Calculated properties

compound & case & functional & remark & Arrhenius E$_a$ for molecular desorption at 250 °C [eV] & log10[k$_{des}$,mol (s⁻¹)] at 150 °C & log10[k$_{des}$,mol (s⁻¹)] at 250 °C & log10[k$_{des}$,mol (s⁻¹)] at 350 °C \\
\hline
amorphous SiO$_2$ surface with an OH density of 4.1 nm⁻² & tetrakis(tert-butoxo)hafnium adsorbed on a full inhibitor layer of bis(dimethylamino)dimethylsilane (bound by SiMe2(NMe2)2 + H* → SiC4H12N* + C2H7N; 2.1 per nm²), less one molecule per cell,, 1.45 nm² cell & transition-state theory on optB88-vdW//r2SCAN+rVV10 & not checked against measurements; crowded by its periodic images; one patch of a glass that a learned potential made; the reference layer relaxed to a lower form; the slab has a lower form; with estimated vibrations & 1.42 & 3.9 & 7.2 & 9.3 \\